DFT results

1. monoclinic gallium(III) oxide, Si dopant on a Ga site complexed with an interstitial H atom, C1-symmetric defect at the 4-fold Ga site, q = 0: PBEsol at r²SCAN's lattice bond length r(Si–H) in the defect centre 1.576 Å
2. HfZrO4 [P21], interstitial Na, an ordered alloy: DFT-r2SCAN (remark: this charge state isn't settled) nearest-neighbour Na–O distance, charge state -1 2.03 Å
3. carbon [No. 227], B–vacancy pair, charge 0, spin 1/2, about Cs symmetry, nucleus: C with 3 C at 1.49 to 1.51 Å, with the most spin, mean of 2 alike: PBEsol on HSE06 geometries (remark: may be spin-contaminated) A_iso(¹³C) 144 MHz, b(¹³C) (where A∥ = a + 2b) 42.7 MHz, integrated spin magnetization in the atom's Voronoi volume 0.398 electrons
4. m-phase HfO2(010) film between TiN(001) contacts with 3.7 added oxygen atoms per square nanometer, C on O's site (2.2 Å into the monoclinic HfO2(010) from the electrode's outer plane; nearest its centre are C at 0.0 Å, Ti at 1.9 Å and Hf at 2.2 Å) in a stack: PBEsol on r²SCAN geometries (remark: atoms' shifts narrowly missed their lab check; one small model of the interface) defect-induced initial-state ΔE_B(Ti 2p) for one atom at a distance of 1.9 Å from the defect center -1.03 eV, defect-induced initial-state ΔE_B(Hf 4f) for one atom at a distance of 2.2 Å from the defect center -0.22 eV, defect-induced initial-state ΔE_B(Hf 4f) for one atom at a distance of 2.3 Å from the defect center -0.33 eV, defect-induced initial-state ΔE_B(Hf 4f) for one atom at a distance of 2.4 Å from the defect center -0.13 eV, defect-induced chemical shift of the oxygen 1s binding energy (initial state, one atom, lower-valued of 2 environments at 2.7 Å from the defect centre) -0.17 eV, defect-induced O 1s XPS binding energy shift in the initial-state approximation for the one atom of the higher-valued of 2 types located 2.7 Å from the center of the defect -0.04 eV